Computed values

Within RPBE-D3//r²SCAN+rVV10, GaEt3 adsorbed on β-Si3N4(0001) with 6.0 OH and 6.0 NH per nm² (coverage 0.67 per nm², intact) (remark: not checked against measurements; the surface is metastable, as it has a lower form) is found to have an E_ad (negative values indicate attraction to the surface) of -0.72 eV.
Within rev-vdW-DF2, a ruthenium aluminide(110) slab in Pm-3m (remark: not checked against measurements) is found to have a surface energy per unit area of 2.47 J m-2.